Q: What does HSE06 on r2SCAN geometries give for an In atom (bonded to 6 O; 3.66 Å from the defect) at an O vacancy holding one H (charge -1; as H on metal; the missing O was bonded to 4 In; nearest metals In at 2.2 Å, In at 2.2 Å, In at 2.2 Å, In at 2.3 Å and In at 3.6 Å) in amorphous InGaZnO_x (In/Ga/Zn molar ratio 10/1/1) (remark: such values missed their lab check, which had only other elements; a learned potential made the glass; it may ionize in a larger cell; metals trap two of the electrons, and in HSE06 such forms are almost never as stable as charge +1)?
A: The C_Q (e²qQ/h) of ¹¹⁵In is 163 MHz.

Task: estimate the HSE06 result for an indium atom occupying an aluminum lattice site in α-Al2O3 [R-3c] (charge +1, spin 1/2, about C1 symmetry, nucleus: In with 6 O at 1.99 to 2.37 Å, part of the defect, 2.37 Å from the atom with the most spin).
Answer: indium-115 quadrupole coupling constant eQV_zz/h 218 MHz, ηQ 0.12, net spin within the atom's Voronoi cell 0.004 electrons, integrated s spin density inside the atomic PAW sphere -0.006 electrons, integrated p spin density inside the atomic PAW sphere -0.006 electrons and d-projected spin magnetization within the atom's PAW sphere 0.014 electrons

Task: estimate the LDA result for Ge-doped polar orthorhombic ZrO2 (Pca2₁) with Ge on 6.25% of cation sites ((001) film, -1% biaxial strain, one Zr30Ge2O64 SQS) (remark: not checked against measurements).
Answer: mean static k value at fixed strain 24.9, εzz^S (static, z along the film normal) 28.7, ⟨ε∞⟩ 5.45, static dielectric tensor component ε11 at fixed strain, with 1 along the long axis a 19.9, κ along b (static, fixed strain) 26.0 and static dielectric constant along the polar c axis at fixed strain 28.7

Q: What does r2SCAN ΔSCF on HSE06 geometries give for a Si atom (bonded to 3 O at 1.61 to 1.64 Å and 1 Si at 2.46 Å; 1.2 Å from the defect's centre; 5.5 Å into the amorphous SiO2 from the interface) at an O vacancy (charge 0; 4.6 Å into the amorphous SiO2 from the interface) in a stack of interface model of orthorhombic Hf0.5Zr0.5O2(100) on a-SiO2 (remark: atoms' shifts narrowly missed their lab check; one small model of the interface; the alloy is an ordered stand-in; the frozen core made Si's shifts 12% too large in test molecules)?
A: The Si 2p CLS vs. mean BE inside defect-free a-SiO2 is -0.41 eV.

Q: What does transition-state theory on r2SCAN+rVV10 give for the etch step (*N)2(*NH)HfF + H2O(g) → (*N)2HfF(OH)···*NH2 (H2O adding across the Hf-N back bond (to *NH); Hf in place of the reacting Si atom; the site also has a dative bond to *NH) on β-Si3N4(0001) with NH2 and NH coverages of 6.0 and 6.0 nm⁻² (computational cell spanning 1.50 nm² in the surface plane) (remark: this method missed its lab check on barriers)?
A: The log10 of the forward rate per vacant site (s⁻¹) from the gas at a reactant partial pressure of 1 Torr and 250 °C is 4.7, the log10 of the forward rate per vacant site (s⁻¹) from the gas at a reactant partial pressure of 1 Torr and 600 °C is 3.5, the log10 of the elementary-step rate constant in s⁻¹ from the adsorbed state at T = 25 °C is 6.4, the log10 of the elementary-step rate constant in s⁻¹ from the adsorbed state at T = 250 °C is 9.3 and the log10 of the elementary-step rate constant in s⁻¹ from the adsorbed state at T = 600 °C is 10.9.

Task: estimate the rev-vdW-DF2//r2SCAN+rVV10 result for the reaction HfCp2Cl2 → Hf(C5H5)2Cl* + Cl* (HfCp2Cl2 = dichlorobis(cyclopentadienyl)hafnium) on clean Pt(111) (cell footprint 1.07 nm²) (remark: not checked against measurements; its electronic state is in doubt).
Answer: ΔE_rxn (separated reactants → adsorbed products, surface annealed) -1.00 eV

Q: What does B2GP-PLYP-D3(BJ)//ωB97X-D3(BJ) give for the gas-phase dissociative ionization e⁻ + TiCl3(NMe2) → TiCl2(NMe2) + Cl⁺ + 2 e⁻ (remark: not checked against measurements)?
A: The thermochemical threshold at 0 K is 17.20 eV.

Task: estimate the HSE06-D3(BJ)//r2SCAN+rVV10 result for the etch step (*O)3Si(OH) + H2O(g) → (*O)2Si(OH)2 + *OH (H2O breaking the Si-O back bond) on amorphous SiO2 with 1.4 free OH per nm² (at the Si that starts bonded to O at 1.62, O at 1.64, O at 1.64 and O at 1.66 Å, whose 1.66 Å bond breaks, 1.45 nm² cell) (remark: r2SCAN+rVV10 missed its lab check on barriers; a higher saddle may lie on the way; one patch of a glass that a learned potential made; one site of one small amorphous model; other bonds change too; the surface is metastable, as it has a lower form).
Answer: Ea (from the adsorbed state) 1.15 eV, saddle-point energy relative to the separated-reactant asymptote 0.10 eV, back-reaction barrier 2.02 eV and overall Ea (max. rise from any state to a later state) 1.15 eV

Task: estimate the HSE06 on r2SCAN geometries result for a Ga atom (bonded to 4 O; 2.86 Å from the defect) at an O vacancy holding one H (charge -1; as H on metal; the missing O was bonded to 3 Ga; nearest metals Ga at 1.7 Å, Ga at 1.9 Å, Ga at 2.2 Å, Ga at 2.7 Å and Ga at 3.2 Å) in amorphous Ga2O3 (a-Ga2O3) (remark: such values missed their lab check; a learned potential made the glass; metals trap two of the electrons, and in HSE06 such forms are almost never as stable as charge +1).
Answer: ⁷¹Ga quadrupole coupling C_Q (eQV_zz/h) 27.7 MHz

Task: estimate the r2SCAN+rVV10 result for SiH2Cl2/a-InGaZnO4 with 6.9 surface OH groups per nm² (intact molecule, surface coverage 0.86 nm^-2) (remark: not checked against measurements; one small patch, and a learned potential made the glass; the surface is metastable, as it has a lower form; at best metastable, as a reacted form is lower in r2SCAN+rVV10).
Answer: adsorption energy E_ads (negative = exothermic) -1.11 eV

Q: What does PBEsol give for Heusler Cu2TiIn [Fm-3m] (geometry optimized at the r²SCAN level)?
A: The ρλ at constant λ is 12.4 ×10⁻¹⁶ Ω m².

Q: What does B2GP-PLYP-D3(BJ)//ωB97X-D3(BJ) give for gas-phase PH2(NH2) fragmenting into PH(NH2) and atomic hydrogen (remark: not checked against measurements; a structure keeps a stray imaginary mode)?
A: The D_0 is 3.08 eV.

Q: What does r2SCAN give for wurtzite GaN with 16.7% Nd on the cation sublattice (zero stress, single Ga40Nd8N48 SQS, lowest-energy unconstrained switching path found, 48 f.u. reversed) (remark: not checked against measurements)?
A: The energy barrier to polarisation reversal, ΔEb is 76.1 meV per formula unit.

Q: What does DD-PBE0 on HSE06 geometries give for the nitrogen interstitial adjacent to the nitrogen interstitial in m-HfO2 (charge +1, spin 1/2, about C1 symmetry, nucleus: Hf with 7 O at 2.04 to 2.52 Å and 2 N at 2.12 to 2.64 Å, 2.12 Å from the atom with the most spin) (remark: this charge is never the stable one; the isotropic part lacks core polarization)?
A: The isotropic component of the ¹⁷⁷Hf hyperfine tensor is 40.5 MHz and the ¹⁷⁷Hf anisotropic hyperfine parameter b (A∥ = a + 2b) is 3.52 MHz.

Task: estimate the rev-vdW-DF2 result for an adlayer of MoCp on Mo/Si-terminated tetragonal MoSi2(110) (1.61 nm² of surface per periodic cell) (remark: at best metastable in rev-vdW-DF2; a forced packing, past saturation).
Answer: φ (coverage 5.6 nm⁻²) 3.82 eV and average net Bader charge on each adsorbate at 5.6 nm^-2 -0.02 e

Task: estimate the ωB97M-V//ωB97X-D3(BJ) result for the gas-phase dissociative electron attachment e⁻ + BMe2(SMe) → BMe2 + SMe⁻ (remark: not checked against measurements).
Answer: thermochemical threshold at 0 K 2.80 eV

Task: estimate the LC-ωPBE-D3(BJ)/SMD//B3LYP-D4 result for the aqueous cleavage of the Si-C bond of SiF3-CH3 (a cluster model of a low-k organosilicate) by HF2⁻ (no further explicit waters, etchant at 1 mol/L, associative path) (remark: this method missed its lab check; with so few waters the separated reactants lie too high, so the etchant seems too reactive).
Answer: Δ‡G at 25 °C (greatest increase from the reactants or any preceding local minimum) 113.4 kJ/mol and log10 of the pseudo-first-order Eyring rate constant per bond in s⁻¹ at 25 °C and 1 mol/L etchant -7.1

Q: What does HSE06 give for the hydrogen interstitial adjacent to a boron atom occupying a silicon lattice site in orthorhombic Si2N2O [Cmc21] (charge-state-specific ground-state geometry) (remark: not checked against measurements)?
A: The algebraically smallest eigenvalue of Pij, the elastic dipole tensor, in the 0 charge state (positive if the crystal expands) is -7.3 eV, the second-largest principal component of the elastic dipole tensor for charge state 0 (positive if the defect expands the lattice) is -4.2 eV and the elastic dipole tensor, max. principal value (q = 0, > 0 for expansion) is 6.0 eV.

Task: estimate the scalar-relativistic r2SCAN result for an isolated neutral Na–Sb atom pair (lowest electronic state found, positive when Sb carries the partial positive charge).
Answer: dipole at 0.2 Å internuclear separation -1.68 D, dipole at 0.25 Å internuclear separation -2.43 D, dipole at 0.3 Å internuclear separation 0.56 D, dipole at 0.35 Å internuclear separation 1.10 D, dipole at 0.4 Å internuclear separation 0.94 D and dipole at 0.45 Å internuclear separation 1.52 D

Task: estimate the rev-vdW-DF2//r2SCAN+rVV10 result for the etch step (*Si)2(*SiH)Si(OH) + HF(g) + HF(g) → (*Si)2(*SiH)SiF + HF(g) + H2O(g) (HF replacing OH, with a second HF as the proton's relay) on Si(100)-(2×1):H,OH in which every dimer carries one OH and one H and every OH sits on the same side of the row (simulation cell with a 1.18 nm² cross-section parallel to the surface) (remark: not checked against measurements).
Answer: co-adsorption energy of both molecules before reaction (negative if bound) -1.14 eV, net reaction energy including product desorption, relative to the separated reactants -0.33 eV, reaction energy before product desorption, relative to the separated reactants -1.13 eV and desorption energy (E_des) of both product molecules 0.81 eV

Task: estimate the PBEsol (partly with r2SCAN force constants) + T-matrix result for an yttrium atom occupying a boron lattice site in cubic BN [F-43m] (zero net charge) (remark: not checked against measurements; from a small supercell, whose images affect the defect strongly).
Answer: ν_res for phonon scattering 4.4 THz

Q: What does HSE06 on r2SCAN geometries give for an In atom (neighbours O at 2.09, 2.10, 2.12, 2.17 and 2.33 Å; nearest metal Ga at 3.14 Å; 2.46 Å from the defect) at an O vacancy (charge +1; the missing O was bonded to 3 In and 2 Zn; nearest metals In at 2.4 Å, Zn at 2.4 Å, In at 2.5 Å, Zn at 2.5 Å and In at 2.6 Å) in amorphous InGaZnO_x (In/Ga/Zn molar ratio 4/1/1) (remark: a learned potential made the glass; it may ionize in a larger cell; this form is never the stable one in HSE06)?
A: The local s spin magnetization inside the PAW sphere is 0.007 electrons, the p component of the local spin magnetization in the PAW sphere is 0.002 electrons and the d spin density integrated over the atom's PAW sphere is 0.001 electrons.

Task: estimate the B2GP-PLYP-D3(BJ)//ωB97X-D3(BJ) result for dissociative electron attachment to gas-phase Ta(NH2)2 producing Ta(NH2)⁻ and NH2 (remark: not checked against measurements).
Answer: thermochemical threshold at 0 K 4.33 eV

Q: What does B2GP-PLYP-D3(BJ)//ωB97X-D3(BJ) give for gaseous SiMe3(O2CH) (name: (formato)trimethylsilane) (remark: not checked against measurements)?
A: The vertical ionization energy is 10.71 eV and the adiabatic ionisation energy is 9.37 eV.

Q: What does rev-vdW-DF2 give for ZrSi2 [Cmcm]?
A: The maximum phonon frequency without non-analytical term correction (NAC) is 432 cm^-1, the zero-point energy is 0.047 eV per atom and the phonon entropy at 298 K per mole of formula units is 70.1 J/(mol K).

Q: What does transition-state theory on PBEsol give for one Cu adatom on strained Rh(111) (εxx = εyy = +3%) (remark: not checked against measurements; only a scale, as the barrier is under 3 kT)?
A: The k_hop per path along the easiest direction (T = 250 °C) is 1.4e+11 s⁻¹ and the k_hop per path along the easiest direction (T = 400 °C) is 2.5e+11 s⁻¹.

Q: What does optB88-vdW//rev-vdW-DF2 give for atomic Cl adlayer on Si-terminated NbSi2(10-12) (1.53 nm² of surface per periodic cell) (remark: not checked against measurements; the surface itself rearranges)?
A: The mean energy of formation per adsorbate from Cl2(g) at 6.5 per nm² is -2.19 eV, the mean energy of formation per adsorbate from Cl2(g) at 7.8 per nm² is -2.05 eV, the mean energy of formation per adsorbate from Cl2(g) at 9.1 per nm² is -1.96 eV and the mean energy of formation per adsorbate from Cl2(g) at 11.1 per nm² is -1.80 eV.

Q: What does r2SCAN+rVV10//rev-vdW-DF2 give for CH2NCH* on Cu(111) (remark: the same calculation in rev-vdW-DF2 missed its lab check)?
A: The energy of formation from CH4(g), NH3(g) and H2(g) is 4.17 eV.

Task: estimate the DD-RSH-CAM result for a lead atom occupying a hafnium lattice site in orthorhombic ordered Hf0.5Zr0.5O2 [Cmmm] (remark: spin-orbit coupling matters here, and is left out).
Answer: (−2/0) transition level above the valence band 3.70 eV and (−2/0) transition level below the conduction band 2.75 eV

Task: estimate the HISS result for oxygen vacancy (V_O) close to the interface between amorphous HfO2 and amorphous InGa3Zn2O8 (2.6 Å into the amorphous InGa3Zn2O8 from interface 2, total charge +2, reaction: H in the O vacancy + H on a nearby anion → the vacancy + H2) (remark: one path at one site in one model; the reactants have a lower arrangement; not checked against measurements).
Answer: Ea,fwd 0.59 eV and ΔE = E_final − E_initial 0.34 eV

Task: estimate the ωB97M-V/SMD//B3LYP-D4 with no outer waters and a literature proton hydration energy result for H⁺ dissociation from aqueous [Ir(OH)4(H2O)2]⁻ to form [Ir(OH)5(H2O)]²⁻ (remark: this method missed its lab check; the method's mean absolute error on like measurements is 4.1 log units).
Answer: pKa value at 25 °C 13.1 and standard free energy of reaction (ΔG°_r, 25 °C) 74.7 kJ/mol

Task: estimate the ωB97X-D3(BJ) result for the transition state of the gas-phase ligand exchange Pt(MeCp)(CH3)3 + SiH2Cl2 → PtH(MeCp)(CH3)2 + SiHCl2CH3 (singlet path).
Answer: length of the forming Si–C bond 3.02 angstrom and Mayer bond order of the developing silicon–carbon bond 0.05